{"formula": "Ta", "sg": "Im-3m", "case": "Fe on Ta's site", "xc": "optB86b-vdW on r²SCAN geometries", "Fe site moment, m(Fe) [Bohr magnetons]": 0}